DFT results

crystal & space group & case & theory & remark & result & measured \\
\hline
YAG (Y$_{3}$Al$_{5}$O$_{12}$) & #230 & rhodium dopant on an aluminum site, site 16a, first coordination shell 6 × O, average site–O distance 1.92 Å & HSE06 & less sure for a partly filled d or f shell; the host's gap may be too narrow & trap level E$_{t}$ − E$_{v}$ (-2/-1) 5.50 eV; trap depth E$_{c}$ − E$_{t}$ (-2/-1) 0.78 eV & - \\
bixbyite Sc$_{2}$O$_{3}$ & - & defect pair of a zirconium dopant on a scandium site and an interstitial hydrogen atom, most stable geometry for each charge state & DD-r2SCAN & the pair may not be bound; not checked against measurements & trap level E$_{t}$ − E$_{v}$ (0/+2) 3.94 eV; linear pressure coefficient of ε(+2/0) − E$_{VBM}$ -3 meV/GPa; pressure derivative of the (+2/0) level depth below the conduction-band minimum 11 meV/GPa & - \\
4H-SiC & - & defect pair of a phosphorus dopant on a carbon site and a carbon interstitial, quasi-cubic (k) C site, total magnetic moment 0 μB for q = +3 and 1 μB for q = +2, metastable configuration for q = +3 & r2SCAN & it has rearranged away from the named sites; the pair isn't bound at some charges; one charge would lose its carrier to a band; this method missed its lab check & trap level E$_{t}$ − E$_{v}$ (+2/+3) -0.01 eV; trap depth E$_{c}$ − E$_{t}$ (+2/+3) 2.62 eV & - \\
cubic BP & - & lithium dopant on a boron site & DD-RSH-CAM & - & trap level E$_{t}$ − E$_{v}$ (0/+1) 0.37 eV; trap depth E$_{c}$ − E$_{t}$ (0/+1) 1.58 eV; trap level E$_{t}$ − E$_{v}$ (-1/0) 0.63 eV; trap depth E$_{c}$ − E$_{t}$ (-1/0) 1.32 eV; trap level E$_{t}$ − E$_{v}$ (-2/-1) 1.21 eV; trap depth E$_{c}$ − E$_{t}$ (-2/-1) 0.74 eV & - \\
quartz (SiO$_{2}$) & #154 & defect pair of a germanium dopant on a silicon site and an interstitial sodium atom, net spin moment: 1 μB for charge 0, 0 μB for charge -1, metastable defect configuration for charge 0 & r2SCAN & it has rearranged away from the named sites; one charge is never the lowest (negative U); this method missed its lab check & trap level E$_{t}$ − E$_{v}$ (-1/0) 3.15 eV; trap depth E$_{c}$ − E$_{t}$ (-1/0) 3.45 eV & - \\
rhombohedral perovskite LaAlO$_{3}$ & - & interstitial argon atom & r2SCAN with HSE06 band edges & the carriers may be the host's own; r2SCAN misplaces the host's 4f levels; a lower state may be missing; the host's gap may be too narrow; the carriers probably lie mostly on the host's atoms & trap level E$_{t}$ − E$_{v}$ (0/+2) 2.34 eV; trap depth E$_{c}$ − E$_{t}$ (0/+2) 2.98 eV & - \\
ordered Ga$_{0.125}$Al$_{0.875}$N & #8 & niobium dopant on an aluminum site, ordered-alloy cell, site 4b, N coordination number 4, mean interatomic distance to these N atoms 1.89 Å & DD-RSH-CAM & less sure for a partly filled d or f shell & trap level E$_{t}$ − E$_{v}$ (+1/+2) 3.19 eV; trap depth E$_{c}$ − E$_{t}$ (+1/+2) 2.80 eV; trap level E$_{t}$ − E$_{v}$ (0/+1) 4.00 eV; trap depth E$_{c}$ − E$_{t}$ (0/+1) 1.99 eV; trap level E$_{t}$ − E$_{v}$ (-1/0) 5.69 eV; trap depth E$_{c}$ − E$_{t}$ (-1/0) 0.29 eV & - \\
YAl$_{3}$N$_{4}$ & #8 & lithium dopant on an yttrium site, alloy with ordered site occupancies & DD-RSH-CAM & - & trap level E$_{t}$ − E$_{v}$ (+1/+2) 0.93 eV; trap depth E$_{c}$ − E$_{t}$ (+1/+2) 3.33 eV & - \\
α-quartz GeO2 & P3121 & Al on Ge's site next to interstitial H, in its lowest form at each charge & DD-r2SCAN & not checked against measurements & trap level E$_{t}$ − E$_{v}$ (0/+1) 1.86 eV; linear pressure coefficient of ε(+1/0) − E$_{VBM}$ 14 meV/GPa; pressure derivative of the (+1/0) level depth below the conduction-band minimum 34 meV/GPa & - \\
C & Fd-3m & Pt on C's site, net spin 3 μB at charge -1 and 2 μB at charge -2 & HISS & this method missed its lab check & trap level E$_{t}$ − E$_{v}$ (-2/-1) 5.75 eV; trap depth E$_{c}$ − E$_{t}$ (-2/-1) 0.27 eV & - \\
diamond cubic Si & - & defect pair of a substitutional tellurium impurity and a substitutional tellurium impurity, most stable geometry for each charge state & DD-r2SCAN & - & trap level E$_{t}$ − E$_{v}$ (+1/+2) 0.72 eV; linear pressure coefficient of ε(+2/+1) − E$_{VBM}$ -10 meV/GPa; pressure derivative of the (+2/+1) level depth below the conduction-band minimum -7 meV/GPa & - \\
ferroelectric LiTaO$_{3}$ & - & interstitial silver atom & r2SCAN with HSE06 band edges & a lower state may be missing; less sure for a partly filled d or f shell; an unsure finite-size correction; the carriers may be the host's own; a charge may not be stable; the host's gap is unsure; the guest may have taken a host atom's site & trap level E$_{t}$ − E$_{v}$ (+4/+5) 0.92 eV; trap depth E$_{c}$ − E$_{t}$ (+4/+5) 4.52 eV & - \\
As on Se's site in free-standing monolayer 1T-SnSe2 & - & - & r2SCAN+rVV10 & one charge is never the lowest in HSE06 (negative U); such values missed their lab check & trap level E$_{t}$ − E$_{v}$ (-1/0) 0.58 eV; trap depth E$_{c}$ − E$_{t}$ (-1/0) 0.52 eV; ε(0/-1) − E$_{vac}$ -5.76 eV & - \\
Co on Mo's site beside O on S's site in free-standing monolayer 2H-MoS$_{2}$ & - & - & r2SCAN+rVV10 & such values missed their lab check & trap level E$_{t}$ − E$_{v}$ (-2/-1) 2.22 eV; trap depth E$_{c}$ − E$_{t}$ (-2/-1) -0.45 eV; ε(-1/-2) − E$_{vac}$ -3.94 eV & - \\
h-BN & #194 & silicon dopant on a boron site, spin magnetic moments of 0 and 1 μB in charge states +1 and 0, respectively & HISS & this method missed its lab check & trap level E$_{t}$ − E$_{v}$ (0/+1) 3.99 eV; trap depth E$_{c}$ − E$_{t}$ (0/+1) 2.27 eV & BN (h-BN, P63/mmc): defect level below the conduction band = 1.2 eV (film, for Si, donor, approximate, measured above 700 K, temperature-dependent resistivity); BN (hexagonal, P63/mmc): defect level below the conduction band = 1.2 eV (film, for Si, donor, measured above 700 K, temperature-dependent resistivity) \\
ordered In$_{0.25}$Al$_{0.75}$As & #215 & calcium dopant on an indium site, alloy with ordered site occupancies & DD-RSH-CAM & may be too deep; not converged with the cell's size; a lower state may be missing; this method missed its lab check & trap level E$_{t}$ − E$_{v}$ (-1/0) 0.36 eV; trap depth E$_{c}$ − E$_{t}$ (-1/0) 1.90 eV & - \\